Computed values

formula; space group; theory; remark; E_f [eV per atom]; measured
CoAgSi2; Pmc21; revPBE; doubtful: it includes the strain energy of another functional's geometry; -0.1; -
rhombohedral Ge2SSe; R-3m, rhombohedral; revPBE; -; -0.2; -
orthorhombic GeSiO4; C222_1, orthorhombic; optB88-vdW; -; -2.2; -
triclinic Li4Mn3O6; P1, triclinic; PBE+U; -; -2.1; -
IrNiSi2; Pmc21; GGA-PBE; -; -0.6; -
cubic perovskite strontium titanate; -; GGA-PBEsol; -; -3.3; formation enthalpy = -1672.4 kJ/mol (298 K)
orthorhombic NbBi2O6; Pbca, orthorhombic; r²SCAN; -; -1.8; -
monoclinic Ti2WNiSi4; Pm, monoclinic; MACE-MPA-0 (machine-learned potential); -; -0.5; -
rhombohedral SbTe3; R3m, rhombohedral; PET-OMat-S (machine-learned potential); -; 0.1; -
tetragonal Mg2ZnSSe2; I-4m2, tetragonal; r²SCAN; -; -1.3; -
monoclinic Al4P3As; Pm, monoclinic; RPBE+D3; doubtful: it includes the strain energy of another functional's geometry; -0.6; -
hexagonal Mn3Ir2Al3; P-6m2, hexagonal; SevenNet-0 (machine-learned potential); -; -0.4; -
HfTiSnSiO8; Pmmm; GGA-PBEsol; -; -2.6; -
monoclinic LuV4Ag3O12; C2/m, monoclinic; PBE+U; -; -2.1; -
rhombohedral titanium orthosilicate (TiSiO4); R-3m, rhombohedral; MACE-MPA-0 (machine-learned potential); -; -3.0; -
trigonal Ir4CoAl3; P3m1, trigonal; PET-OMat-S (machine-learned potential); -; -0.4; -
orthorhombic HfNb3N4; Pmm2, orthorhombic; GGA-PBEsol; -; -1.5; -
tetragonal Pb2NbSnO6; I4/m, tetragonal; WC; -; -1.8; -
tetragonal TlInSSe; P4/mmm, tetragonal; GGA-PBE; -; -0.3; -
Ti3MoSi3Ge; Pm; GGA-PBEsol; -; -0.5; -
monoclinic PtCo3SiGe3; Pm, monoclinic; r²SCAN; doubtful: it includes the strain energy of another functional's geometry; -0.2; -
K2PbSnIBr5; Pmmm; GGA-PBEsol; -; -1.2; -
tetragonal Sr2InVO6; P4/mmm, tetragonal; rSCAN; doubtful: it includes the strain energy of another functional's geometry; -2.6; -
Nb2CSb MAX phase; P6_3/mmc, hexagonal; WC; doubtful: it includes the strain energy of another functional's geometry; -0.5; -